With r2SCAN + transition-state theory with a kT/h prefactor, we obtain for a near-interface Si dangling bond backed by three Si, SiO2 on Si(001) (0.7 Å into the Si from interface 2, total charge 0, reaction: Si-H → bare Si + H in a nearby bond) (remark: one path at one site in one model; the products have a lower arrangement; the same calculation in HSE06 missed its lab check) a log10 of the ZPE-corrected reverse rate constant in s⁻¹ at 125 °C of 10.2 and a log10 of the ZPE-corrected reverse rate constant in s⁻¹ at 400 °C of 11.6.
Calculations on a regular near-interface Si–Si bond in SiO2/Si0.75Ge0.25(001) (Si0.75Ge0.25 pseudomorphic to Si) (1.6 Å into the Si0.75Ge0.25 from interface 1, total charge 0, reaction: Si-Si + H2S → Si-SH + H-Si) with HISS + transition-state theory with a kT/h prefactor (remark: one path at one site in one model; an end point may not be fully relaxed; more than one step, with one saddle converged; the products have a lower arrangement; not checked against measurements) yield a log10 of the ZPE-corrected reverse rate constant in s⁻¹ at 125 °C of -1.6 and a log10 of the ZPE-corrected reverse rate constant in s⁻¹ at 400 °C of 4.6.